When Pt in place of one Ti atom 1.0 Å below the Si-terminated C54-TiSi2(111) surface (axes a < b < c) is calculated with r2SCAN+rVV10 on rescaled rev-vdW-DF2 geometries (remark: the same calculation in rev-vdW-DF2 missed its lab check on pure metals; the clean surface is partly reconstructed), the formation energy of substitutional Pt on the Ti site (referenced to the elemental solids) is 0.27 eV and the segregation energy relative to the equivalent site 4.7 Å below the surface (negative if this site is favored) is -1.28 eV.